We ran r2SCAN+SOC on hole transport in tellurium dioxide (Ima2, orthorhombic) and found that its Seebeck coefficient at 300 K (doping 1e+18 per cm³) is 679 μV/K, its Seebeck coefficient at 300 K (doping 1e+19 per cm³) is 481 μV/K, its Seebeck coefficient at 300 K (doping 1e+20 per cm³) is 286 μV/K and its Seebeck coefficient at 300 K (doping 1e+21 per cm³) is 115 μV/K.

When C2Na2Pt (P-3m1, trigonal) is calculated with r2SCAN, the vibrational free energy (50 K) is 63 meV/atom, the vibrational free energy (100 K) is 60 meV/atom, the vibrational free energy (200 K) is 43 meV/atom, the vibrational free energy (298 K) is 18 meV/atom, the vibrational free energy (600 K) is -98 meV/atom and the vibrational free energy (1000 K) is -306 meV/atom.

We ran r2SCAN+SOC on n-type conduction in SSeSi (Ima2, orthorhombic) and found that its Seebeck coefficient at 600 K (doping 1e+18 per cm³) is -587 μV/K, its Seebeck coefficient at 600 K (doping 1e+19 per cm³) is -390 μV/K, its Seebeck coefficient at 600 K (doping 1e+20 per cm³) is -199 μV/K and its Seebeck coefficient at 600 K (doping 1e+21 per cm³) is -66 μV/K.

We ran r2SCAN and r2SCAN+rVV10 on CsPrS2 (P63/mmc) and found that its static permittivity is 12.2.

We ran r2SCAN on Lu3Ni6Si2 (Im-3m, cubic) and found that its mean on site force constant (Lu) is 131 N/m, its mean on site force constant (Ni) is 135 N/m and its mean on site force constant (Si) is 156 N/m.

We ran r2SCAN on Hf4O24P6Sr (R-3, rhombohedral) and found that its rms displacement along one axis at 0 K (Sr) is 0.056 Å, its rms displacement along one axis at 0 K (Hf) is 0.029 Å, its rms displacement along one axis at 0 K (P) is 0.039 Å and its rms displacement along one axis at 0 K (O) is 0.062 Å.

We ran r2SCAN on chromium gallium carbide (P63/mmc, hexagonal) (remark: without LO-TO splitting) and found that its top optical phonon is 714 cm⁻¹.

We ran r2SCAN+SOC on hole transport in actinium oxybromide (P4/nmm, tetragonal) and found that its highest power factor over relaxation time (300 K) is 10 ×10¹⁰ W/(m K² s), its highest power factor over relaxation time (600 K) is 25 ×10¹⁰ W/(m K² s) and its highest power factor over relaxation time (900 K) is 37 ×10¹⁰ W/(m K² s).